Computed values

| Crystal | Case | Functional | Remark | Result |
|---|---|---|---|---|
| NHN(ads) → NH(ads) + N(ads) on the Mo(321) surface | - | RPBE//rev-vdW-DF2 | not checked against measurements | reaction energy with each species adsorbed separately -2.28 eV |
| CH2CCHC* + O* → CHCCHC* + OH* on Ru(0001) | - | optB88-vdW//rev-vdW-DF2 | not checked against measurements | reaction energy with each species adsorbed separately 0.53 eV |
| a-SiO2 with Si-CH3 species at an areal density of 4.1 nm⁻² | etch step (*O)2Si(CH3)2 + HF(g) → (*O)SiF(CH3)2 + *OH (HF breaking the Si-O back bond), Si site with initial bond lengths Si-O 1.64, 1.65 Å and Si-C 1.84, 1.85 Å, breaking the 1.65 Å bond, 1.45 nm² cell | RPBE//r2SCAN+rVV10 | not checked against measurements; may include the release of crowding strain; one patch of a glass that a learned potential made; one site of one small amorphous model | energy of reaction (infinitely separated reactants to product) -0.24 eV |